{"compound": "hexagonal Nb₅Ge₃", "system": "neutral Nb-site vacancy (8-fold site), 32-atom cell", "method": "AM05", "density of electronic states g(E) within roughly 0.4 eV on either side of the Fermi level [states/eV per atom]": 0.689}